formula & symmetry & case & functional & remark & result \\
\hline
YCuSe2 & P21/c & Hf substituting for Y, 1 in 8 & vdW-DF-C09 & doubtful: it includes the strain energy of another functional's geometry & substitution energy 2.76 eV \\
Sc6RuP2 & P31m & Hf substituting for Sc (11-fold site), 1 in 18 & r²SCAN & - & lattice constant a 7.214 Å; lattice constant c 3.849 Å; mean distance from the doped site to its 11 nearest neighbours 3.036 Å; change in volume per atom -0.330 % \\
sodium platinum sulfide (Na$_2$PtS$_2$) & Immm, orthorhombic & - & DFT-LDA & doubtful & mean electron mass 0.39 electron masses \\
Al7P2As3Sb2 & R3m & neutral Al interstitial, 56-atom cell & r²SCAN & doubtful & net spin moment of the cell 0.336 μB; largest spin moment on one atom 0.071 μB \\
Zr2MnZn & P4/mmm & neutral Mn vacancy, 32-atom cell, from the pure elements & r²SCAN & - & defect formation energy 0.63 eV \\
intermetallic Co$_4$Ni$_5$Pt & Amm2, orthorhombic & - & EAM (force field) & - & volume 11.2 Å³ per atom \\
HgAg$_{2}$GeO$_{2}$Te$_{2}$ & C2, monoclinic & - & r²SCAN & - & elastic Debye temperature 168.6 K \\
intermetallic YNi$_2$Zn(001) surface & Pmma, orthorhombic & 13.0 Å film & DFT-LDA & - & work function 3.67 eV \\